Task: estimate the GGA-PBE result for Cd2Zn3S4Se (space group No. 160) (-1.2% (0001) biaxial strain).
Answer: calculated bandgap energy 0.63 eV

Task: estimate the GGA-PBE result for IrRh2 (space group No. 164) (-1.6% (0001) biaxial strain).
Answer: calculated bandgap energy 0.00 eV

Task: estimate the HSE06 hybrid DFT result for TiSiC2 (space group No. 156) (P3m1 ordered phase, 12% dissimilar pairs).
Answer: calculated bandgap energy 1.34 eV

Task: estimate the DFT-LDA result for hafnium disilicide (space group No. 139).
Answer: calculated bandgap energy 0.00 eV
Experimentally, HfSi2 (Cmcm) has a band gap of 0 eV (metallic, no gap).

Task: estimate the PBE+D3(BJ) result for ordered In0.75Al0.25N (space group No. 8).
Answer: calculated bandgap energy 0.42 eV

Q: What does revTPSS give for Cu4In3AlO8 (space group No. 10) (uniaxial strain ∥ [001]: +1%, transverse dimensions constant)?
A: The calculated bandgap energy is 0.48 eV.

Task: estimate the HSE06 hybrid DFT result for quartz (silicon dioxide) (space group No. 154) (+1% (0001) biaxial strain).
Answer: calculated bandgap energy 7.44 eV
As measured, unstrained SiO2 (quartz, P3121) has a band gap of 9.0 eV (approximate).

Q: What does PBE0 give for La2Cl3Br3 (space group Pm) (+5.4% shear strain between [010] and [001])?
A: The calculated bandgap energy is 5.63 eV.

Q: What does HSE03 give for InTaCl8 (space group P2)?
A: The calculated bandgap energy is 3.53 eV.

Task: estimate the WC result for HfMo2N3 (space group C2/m) (C2/m order with 50% unlike pairs).
Answer: calculated bandgap energy 0.00 eV

Q: What does r2SCAN meta-GGA give for TaAsCl (space group No. 187)?
A: The calculated bandgap energy is 0.00 eV.

Task: estimate the MS2 result for Ti2Mo2CN (space group No. 119) (at 12 GPa).
Answer: calculated bandgap energy 0.00 eV